First-principles data

Ag2In5(1 0 0) surface (#12), 10.0 Å film by LDA (remark: doubtful: it includes the strain energy of another functional's geometry) → surface energy per unit area 0.53 J m-2